First-principles data

According to PBEsol, PdPtGe<sub>4</sub> (R-3m, rhombohedral) has a density of states within about 0.4 eV of the Fermi energy of 0.412 states/eV per atom.
According to r²SCAN-L, MgPtPdAg (Pmmm) has a density of states within about 0.4 eV of the Fermi energy of 0.379 states/eV per atom.
According to PBEsol, a Bi-on-Mo substitution (Bi<sub>Mo</sub>) in Cr3Si-type AlMo<sub>3</sub> (doped with 8.33% bismuth) has a density of states within about 0.4 eV of the Fermi energy of 0.649 states/eV per atom.
According to HSE06, ZrV3Mo2N6 (P3m1) has a density of states within about 0.4 eV of the Fermi energy of 0.392 states/eV per atom.
According to HSE06, a neutral Lu self-interstitial (Lu<sub>i</sub>) in SnPdLu (P31m, trigonal) (27-atom supercell) has a density of states within about 0.4 eV of the Fermi energy of 0.298 states/eV per atom.
According to r²SCAN+SOC, a Hf-on-Ca substitution (Hf<sub>Ca</sub>) in Ir<sub>2</sub>NbTiCa (I-4m2, tetragonal) (1 out of 5) has a density of states within about 0.4 eV of the Fermi energy of 0.604 states/eV per atom.
At the r²SCAN+SOC level, P substituting for C (next to 6 V) in NbVC (P3m1) (1 in 12) shows a density of states within about 0.4 eV of the Fermi energy of 0.554 states/eV per atom.
At the HSE06 level, a C-on-N substitution (C<sub>N</sub>) (site 1 of 3) in Nb<sub>5</sub>ZrN<sub>6</sub> (P-6m2, hexagonal) (1 out of 24) shows a density of states within about 0.4 eV of the Fermi energy of 0.175 states/eV per atom.
According to r²SCAN+SOC, InPdRhY (F-43m, cubic) has a density of states within about 0.4 eV of the Fermi energy of 0.597 states/eV per atom.
According to TASK, a neutral Mg antisite on the Ni site (Mg<sub>Ni</sub>) in NiRh<sub>5</sub>Mg<sub>2</sub>B<sub>2</sub> (P4/mbm, tetragonal) (40-atom supercell) has a density of states within about 0.4 eV of the Fermi energy of 0.458 states/eV per atom, a spin polarization near the Fermi level of -29.30 %, a net spin magnetic moment per cell of 4.114 μB and a largest local spin magnetic moment μ<sub>spin</sub> of 0.996 μB.
According to MVS, a vanadium-on-Nb substitution in NbTaC (P3m1, trigonal) (doped with 11.1% vanadium) has a density of states within about 0.4 eV of the Fermi energy of 0.272 states/eV per atom.
At the r²SCAN+SOC level, a neutral Hf antisite on the Y site (Hf<sub>Y</sub>) in Ir<sub>3</sub>HfY<sub>2</sub> (P4/mmm, tetragonal) (24-atom supercell) shows a density of states within about 0.4 eV of the Fermi energy of 0.515 states/eV per atom.
According to r²SCAN, a W-on-Hf substitution (W<sub>Hf</sub>) (14-fold site) in Al<sub>2</sub>Cu<sub>3</sub>NiHf<sub>2</sub> (P3m1, trigonal) (1 out of 8) has a density of states within about 0.4 eV of the Fermi energy of 0.392 states/eV per atom.
According to r²SCAN+D3(BJ), a neutral interstitial B atom (B<sub>i</sub>) in Rh<sub>4</sub>Mg<sub>8</sub>Ca (C2/m, monoclinic) (26-atom supercell) has a density of states within about 0.4 eV of the Fermi energy of 0.421 states/eV per atom.
At the rMS-RPBEl level, ZrCo<sub>2</sub>Si<sub>2</sub> (I4/mmm, tetragonal) shows a density of states within about 0.4 eV of the Fermi energy of 0.482 states/eV per atom.
At the r²SCAN+rVV10 level, BiYIr<sub>4</sub>O<sub>12</sub> (C2/m, monoclinic) shows a density of states within about 0.4 eV of the Fermi energy of 0.481 states/eV per atom, a spin polarization near the Fermi level of -40.43 % and a largest local spin magnetic moment μ<sub>spin</sub> of 0.609 μB.